F_O defect in a-In-Ga-O (In/Ga = 1/1), fourfold oxygen site, bonds of 1.89, 1.92 and 2.20 Å to Ga and 2.16 Å to In before defect formation
functional: HISS
remark: a learned potential made the glass; not checked against measurements; one site in one model
energy of reaction of ½F₂ with the oxygen vacancy of charge 0 to give a filled site of charge +1 (Fermi level at the bottom of the conduction band, negative if energetically favourable): -4.25 eV
energy of reaction of ½F₂ with the oxygen vacancy of charge +2 to give a filled site of charge +1 (Fermi level at the bottom of the conduction band, negative if energetically favourable): -4.65 eV

F on O's site in amorphous In-Ga-Zn oxide (In:Ga:Zn = 2:1:2), at an O site originally bonded to Ga at 1.78 Å, Ga at 1.91 Å, In at 2.15 Å
functional: DD-PBE0
remark: a learned potential made the glass; not checked against measurements; one site in one model
energy of reaction of ½F₂ with the oxygen vacancy of charge 0 to give a filled site of charge +1 (Fermi level at the bottom of the conduction band, negative if energetically favourable): -4.04 eV
energy of reaction of ½F₂ with the oxygen vacancy of charge +2 to give a filled site of charge +1 (Fermi level at the bottom of the conduction band, negative if energetically favourable): -4.37 eV

N on O's site in amorphous In-Zn oxide (In:Zn = 1:3), at an O site originally bonded to In at 2.08 Å, In at 2.11 Å, Zn at 2.15 Å, In at 2.35 Å
functional: HISS
remark: a learned potential made the glass; not checked against measurements, and a related check on crystals missed; one site in one model
energy of reaction of ½N₂ with the oxygen vacancy of charge 0 to give a filled site of charge -1 (Fermi level at the bottom of the conduction band, negative if energetically favourable): 0.78 eV
energy of reaction of ½N₂ with the oxygen vacancy of charge +2 to give a filled site of charge -1 (Fermi level at the bottom of the conduction band, negative if energetically favourable): 0.69 eV

single Cl-for-O substitution in an amorphous InGaZnO₄ model obtained by cooling at 270 K ps⁻¹, nearest neighbors of the original O atom: Ga (1.83 Å), Zn (2.02 Å), In (2.14 Å), In (2.21 Å)
functional: HSE06
remark: a learned potential made the glass; not checked against measurements; one site in one model
energy of reaction of ½Cl₂ with the oxygen vacancy of charge 0 to give a filled site of charge +1 (Fermi level at the bottom of the conduction band, negative if energetically favourable): -0.99 eV
energy of reaction of ½Cl₂ with the oxygen vacancy of charge +2 to give a filled site of charge +1 (Fermi level at the bottom of the conduction band, negative if energetically favourable): -1.38 eV